A neutral Y vacancy in YScGa2N4 (P2/m) (32-atom cell) was studied in DFT-LDA (remark: doubtful: the moment doesn't fit the electron count, so bands are partly filled on this k-mesh), where its net spin moment of the cell equals 2.558 μB and its largest spin moment on one atom equals 0.218 μB.

Within r²SCAN, bismuth substituting for silicon in Co3Al3Si (cobalt aluminum silicide) (R-3m) (1 in every 4 substituted) (remark: doubtful) is found to have a net spin moment of the cell of 5.888 μB.

Within r²SCAN+D3(BJ), boron substituting for germanium (4-fold site) in titanite-type CaGe2O5 (C2/c) (1 in every 8 substituted) is found to have a net spin moment of the cell of 1 μB and a largest spin moment on one atom of 0.382 μB.

Within HSE, cerium substituting for europium in EuCuOSe (P4/nmm) (1 in every 8 substituted) is found to have a net spin moment of the cell of 43 μB and a largest spin moment on one atom of 6.012 μB.

Within r²SCAN, a neutral Li vacancy in Cs2Li2ThSe4 (C2/m) (27-atom cell) is found to have a net spin moment of the cell of 0.998 μB and a largest spin moment on one atom of 0.163 μB.

Within r²SCAN, Ru substituting for W in scheelite-type BaWO4 (I41/a) (1 in 4) is found to have a net spin moment of the cell of 2 μB and a largest spin moment on one atom of 0.926 μB.

A neutral missing yttrium atom (site 2 of 2) in ordered YSc2.5In0.5N4 (R3m) (48 atoms per supercell) was studied in GGA-PBEsol (remark: doubtful), where its net spin moment of the cell equals 0.957 μB.

Iodine substituting for tellurium (site 2 of 2) in BiTe2Br4 (P-1) (1 in every 8 substituted) was studied in DFT-LDA, where its net spin moment of the cell equals 0.999 μB and its largest spin moment on one atom equals 0.204 μB.

Within r²SCAN, lead substituting for aluminum in Sr3Al2As4 (strontium aluminum arsenide) (C2/c) (1 in every 8 substituted) is found to have a net spin moment of the cell of 1 μB and a largest spin moment on one atom of 0.107 μB.

Within AM05, germanium substituting for boron (site 2 of 2) in strontium tetraborate (Pmn21) (1 in every 16 substituted) is found to have a net spin moment of the cell of 1 μB and a largest spin moment on one atom of 0.321 μB.

Within r²SCAN, lanthanum substituting for strontium in Sr2ZrMnO6 (strontium zirconium manganese oxide) (Fm-3m) (1 in every 8 substituted) (remark: not the ground state; doubtful: the run may have ended in a false, metastable or unconverged electronic or spin state) is found to have a net spin moment of the cell of 13 μB and a largest spin moment on one atom of 2.841 μB.

Within HSE, Re substituting for Ni in L12 Ni3Fe (Pm-3m) (1 in 24) (remark: doubtful) is found to have a net spin moment of the cell of 45.89 μB.